DFT results

| Crystal | Space group | experimental value | Functional | Remark | Result |
|---|---|---|---|---|---|
| AgGaTe2 | P-4m2 | - | r2SCAN + SOC | The undoped crystal's own electrons and holes change the coefficient by 10 μV/K or more up to 10¹⁹ per cm³ at 300 K, up to 10¹⁹ at 600 K and up to 10²⁰ at 900 K, and the second set's often at heavier doping and lower temperature too. Those values, of which some even have their sign reversed, hang on the gap, and on giving electrons and holes the same relaxation time. r2SCAN usually makes a gap too narrow. HSE06 gives these bands a gap of 0.31 eV | undoped conductivity over relaxation time (300 K) 0.37 ×10¹⁸ per Ω m s; undoped conductivity over relaxation time (600 K) 1.6 ×10¹⁸ per Ω m s; undoped conductivity over relaxation time (900 K) 3.8 ×10¹⁸ per Ω m s |
| cubic RbCoF3 | Pm-3m, #221 | density 4.757 g/cm³ (perovskite (cubic), 295 K, X-ray) | r2SCAN+U | - | energy above hull 0.0 meV/atom; density 4.77 g/cm³ |